Calculated properties

r2SCAN+D3(BJ) run on W2Nb2O11 (R-3m), freestanding sheet, 2 layers finished: electron affinity χ = 6.5 eV
optPBE-vdW run on CeSbTe, (001) slab, about 9 Å thick finished: N(E) within ~0.2 eV of EF = 2.240 states/eV per atom, near-EF spin polarization = 86.38 %, maximum local spin moment = 0.798 μ_B
EAM (force field) run on Ag2Pd (Pnma) finished: average volume per atom = 17 Å3/atom
GGA-PBEsol run on USiSe(100) slab (I4/mmm), 3.9 Å film finished: N(E) within ~0.2 eV of EF = 2.295 states/eV per atom, near-EF spin polarization = 82.80 %, maximum local spin moment = 1.732 μ_B